According to DFT-HSE06, Si at a substitutional site neighboring the vacancy in C (Fd-3m, No. 227) (charge 0, spin 1, about D3d symmetry, nucleus: C with 4 C at 1.54 to 1.56 Å, 1.54 Å from the atom with the most spin, mean of 6 alike) has a ¹³C hyperfine A-tensor eigenvalue closest to zero of -3.07 MHz, an intermediate-magnitude principal value of the ¹³C hyperfine tensor of -4.43 MHz, a largest-magnitude principal value of the ¹³C hyperfine tensor of -4.52 MHz and a core-polarization contribution to the ¹³C isotropic hyperfine coupling constant of 0.14 MHz.

At the DFT-HSE06 level, Ir on Si's site in 4H-SiC (P63mc) (4H polytype, charge 0, spin 1/2, on the hexagonal site of Si, about Cs symmetry, nucleus: C with 3 Si at 1.84 to 1.86 Å and 1 Ir at 2.05 Å, 2.05 Å from the atom with the most spin) shows a ¹³C hyperfine A-tensor eigenvalue closest to zero of 16.8 MHz, an intermediate-magnitude principal value of the ¹³C hyperfine tensor of 17.0 MHz, a largest-magnitude principal value of the ¹³C hyperfine tensor of 53.2 MHz and a core-polarization contribution to the ¹³C isotropic hyperfine coupling constant of -12.9 MHz.